DFT results

An In atom (bonded to 6 O at 2.16 to 2.39 Å) in amorphous In-Zn oxide (In:Zn = 5:1) (defect-free, quenched sample 4) was studied in LAK on r2SCAN geometries (remark: such values missed their lab check, which had only other elements; a learned potential made the glass), where its quadrupole coupling constant C_Q of ¹¹⁵In equals 145 MHz.

Within LAK on r2SCAN geometries, an In atom (bonded to 5 O; 3.82 Å from the defect) at an O vacancy holding one H (charge +1; as H on metal; the missing O was bonded to 2 In and 1 Ga; nearest metals Ga at 1.9 Å, In at 2.1 Å, In at 2.2 Å, In at 3.4 Å and In at 3.6 Å) in amorphous In-Ga oxide (In:Ga = 2:1) (remark: such values missed their lab check, which had only other elements; a learned potential made the glass; the sign means little, as η is near 1) is found to have a quadrupole coupling constant C_Q of ¹¹⁵In of 352 MHz.